{"formula": "Ca2MgSe3", "sg": "Immm", "xc": "PBEsol", "formation energy [eV per atom]": -1.8}
{"formula": "NbWS3Se", "sg": "P3m1", "xc": "HSE06", "remark": "doubtful: it includes the strain energy of another functional's geometry", "formation energy [eV per atom]": -0.9}
{"formula": "Mo3Al2C", "sg": "P4132", "xc": "rMS-RPBEl", "remark": "doubtful: it includes the strain energy of another functional's geometry", "formation energy [eV per atom]": -0.2}
{"formula": "Rh2Co3", "sg": "R-3m", "xc": "SevenNet-l3i5 (machine-learned potential)", "formation energy [eV per atom]": 0.1}
{"formula": "Mn7FePd6Ni2", "sg": "C2", "xc": "HSE06", "remark": "not the ground state; doubtful: it includes the strain energy of another functional's geometry", "formation energy [eV per atom]": -0.5}
{"formula": "MgRh4In3", "sg": "I4/mmm", "xc": "HSE06", "formation energy [eV per atom]": -0.7}
{"formula": "Cs8AgAu3Bi4", "sg": "C2/m", "xc": "r²SCAN", "formation energy [eV per atom]": -0.5}
{"formula": "MgScS2", "sg": "R-3m", "xc": "r2SCAN+rVV10", "formation energy [eV per atom]": -1.9}